Simulation summary

Compound; Symmetry; Functional; Result
MnCdCsCl5; C2/c, monoclinic; r2SCAN+U+rVV10; "NN Mn–Cl separation 2.37 Å; NN Cd–Cl separation 2.50 Å; NN Cs–Cl separation 3.33 Å"
Ni2Ba3P4; C2/m, monoclinic; r2SCAN; "optical dielectric constant (real part, 633 nm) 4.1; ε″(633 nm) 7.0"
CdKBO3; P6_3/mmc, hexagonal; r2SCAN+SOC; "valence-band spin splitting 0.00 meV; valence-band spin-splitting coefficient α 0.00 eV Å; SOC-induced conduction-band spin splitting 0.00 meV; k-linear conduction-band spin-splitting coefficient 0.00 eV Å"
Y3Mg2Zn2; C2/m; r2SCAN; stiffness matrix element C46 2.3 GPa
CaAgAu2; P4/mmm; r2SCAN; "CIELAB lightness L* 85; a* -3; b* value 14; C* (CIELAB color) 15"
Ni3Fe2VP6O24; R3, rhombohedral; r2SCAN+U; density of electronic states at ε_F 0.18 per eV per atom
RhInBi2O6; P2_1/c, monoclinic; r2SCAN; theoretical energy gap 1.24 eV
Zn9Mn3Zr; C2/m, monoclinic; r2SCAN; magnetization M 0.00 μB per atom
Ir2Y3; R-3c, rhombohedral; r2SCAN; "CIELAB lightness L* 75; a* 1; b* value -1; C* (CIELAB color) 2"
BiCu3O8Se2Cl; Pmmn, orthorhombic; r2SCAN+U+rVV10; μ_0M_s 0.16 T
TaTiCuS4; Imma, orthorhombic; r2SCAN; absolute local spin moment on Ti including SOC 0.48 μ_B
Fe2MoV3; Cmmm, orthorhombic; r2SCAN; "ρλ along the worst axis 13.1 ×10⁻¹⁶ Ω m²; transport spin polarization -32 %"
C2H6N4NaO4P; C2/c, monoclinic; r2SCAN+rVV10; incompressibility 28 GPa
NpCrRa2O6; Fm-3m, cubic; r2SCAN+U; "m_e* (DOS) 29 m_e; CB effective density of states at 300 K 4e+21 per cm³; energy of the next same-spin conduction band above the lowest conduction band 0.04 eV; hole mass 38 m_e; hole DOS effective mass 20 m_e; N_V (300 K) 2.2e+21 per cm³"
Al2ZrSi; I-4m2, tetragonal; r2SCAN; density of electronic states at ε_F 0.21 per eV per atom
La6ON5; C2/m, monoclinic; r2SCAN; incompressibility 132 GPa